Calculated properties

Mg8Ir (I4/mmm) by r²SCAN → average volume per atom 20 Å³ per atom
Dy3NiAlS7 (P63) by r²SCAN shifted to the HSE06 gap → n_⊥c (λ = 589 nm) 2.57, index of refraction along c at a wavelength of 589 nm 2.62
CaYAuS3 (Cmcm) by r²SCAN → avg. Bader vol. (Ca) 14.0 Å³, avg. Bader vol. (Y) 14.2 Å³, avg. Bader vol. (Au) 21.7 Å³, avg. Bader vol. (S) 26.9 Å³
VNiAs (Pnma) by r²SCAN → (ρλ)_max (worst transport axis) 144 ×10⁻¹⁶ Ω m²